{"compound": "La2W", "space_group": "I4/mmm", "method": "DFT (LDA)", "DOS within ~0.2 eV of EF [states/eV per atom]": 1.284, "average Fermi velocity [10⁵ m/s]": 3.304}
{"compound": "W₂Zr₃N₅", "space_group": "P6̄m2", "system": "keeping the W₂Mo₃N₅ lattice", "method": "WC", "DOS within ~0.2 eV of EF [states/eV per atom]": 0.221}
{"compound": "ditantalum boride", "space_group": "I4/mcm", "system": "ε_[100] = -1.5%, uniaxial", "method": "DFT-r2SCAN", "DOS within ~0.2 eV of EF [states/eV per atom]": 0.434, "energy difference ΔE with respect to the unstrained lattice [meV/atom]": 4.582, "stress along the uniaxial loading direction (positive for tension) [GPa]": -7.350}
{"compound": "Co₃FePdNi₃", "space_group": "P4mm", "method": "DFT-r2SCAN", "DOS within ~0.2 eV of EF [states/eV per atom]": 0.740, "spin polarization near EF [%]": -63.64, "highest spin moment of any atom [μB]": 2.958}
{"compound": "HfWMn4", "space_group": "F-43m", "method": "DFT-r2SCAN", "DOS within ~0.2 eV of EF [states/eV per atom]": 1.456}
{"compound": "Au₃Cu", "space_group": "Pmmn", "method": "HISS", "DOS within ~0.2 eV of EF [states/eV per atom]": 0.237}
{"compound": "Zn₂GaAl", "space_group": "C2/m", "system": "(001) in-plane biaxial strain of +1.2%", "method": "DFT (LDA)", "remark": "doubtful: the k-mesh, or the interpolation on it, may be too coarse", "DOS within ~0.2 eV of EF [states/eV per atom]": 0.305, "average Fermi velocity [10⁵ m/s]": 13.63}
{"compound": "Cs3Rb3Bi2", "space_group": "P3m1", "system": "+1.6% biaxial strain in the (0001) plane, other dimensions held", "method": "DFT-PBEsol", "DOS within ~0.2 eV of EF [states/eV per atom]": 0.674, "energy difference ΔE with respect to the unstrained lattice [meV/atom]": 1.901, "mean in-plane normal stress in the tension-positive convention [GPa]": 0.366}